Computed values

NaCaLuH6 (P-6) (-0.8% biaxial strain in the (11-20) plane) was studied in BEEF-vdW, where its computed energy gap equals 3.5 eV.
PtPdSe3S (P1, #1) was studied in HSE06+D3(BJ) (remark: doubtful: the cells may differ in a second way, such as a distortion that only some of them made, so their differences needn't come from the stated change), where its computed energy gap equals 0.4 eV.
Within r2SCAN+D3(BJ), W3MoSe4Te4 (Pm, #6) (under biaxial strain of +3% in the (001) plane, other dimensions fixed) is found to have a computed energy gap of 0.0 eV.
Within DSH, BaNiO3 (P63mc, #186) (under biaxial strain of +2.25% in the (0001) plane, other dimensions fixed) is found to have a computed energy gap of 4.1 eV.